As2Se3 (C2/m), Ge on Se's site, on the 4i site with 3 As neighbours at a mean 2.64 Å
functional: DD-RSH-CAM
nearest-neighbour Ge–As distance, charge state 0: 2.52 Å
germanium displacement from the lattice site in the 0 charge state: 0.69 Å
nearest-neighbour Ge–As distance, charge state -2: 2.53 Å
germanium displacement from the lattice site in the -2 charge state: 0.18 Å